First-principles data

optB88-vdW run on PtNiW₂ (space group Pmmm), same cell size and shape as W₂RuPt finished: density of states within about 0.2 eV of the Fermi energy = 0.927 states/eV per atom, mean Fermi speed = 3.021 10⁵ m/s
DFT-LDA run on GeSe (space group Cmcm) finished: density of states within about 0.2 eV of the Fermi energy = 0.125 states/eV per atom
LDA (VWN) run on Al₄Mo₂Y (space group I4/mmm) finished: density of states within about 0.2 eV of the Fermi energy = 0.510 states/eV per atom
r2SCAN+rVV10 run on BaPdNiSi (space group R3m), on the lattice of BaPdNiGa finished: density of states within about 0.2 eV of the Fermi energy = 0.634 states/eV per atom, mean Fermi speed = 4.826 10⁵ m/s
r2SCAN+SOC run on A15 AuZr₃ finished: density of states within about 0.2 eV of the Fermi energy = 0.900 states/eV per atom
SCAN+rVV10 run on Sr2SnPbSi (space group Pm), +1.2% biaxial strain in the (010) plane finished: density of states within about 0.2 eV of the Fermi energy = 0.416 states/eV per atom
r2SCAN meta-GGA run on Mg4YSc3Ir2 (space group Amm2), -1.5% biaxial strain in the (010) plane finished: density of states within about 0.2 eV of the Fermi energy = 0.462 states/eV per atom, ΔE vs. the undeformed cell = 1.834 meV atom⁻¹, average in-plane stress (tensile positive) = -1.078 GPa
GAM run on ordered In₀.₅Al₀.₅ (space group Cmcm) (remark: doubtful) finished: density of states within about 0.2 eV of the Fermi energy = 0.398 states/eV per atom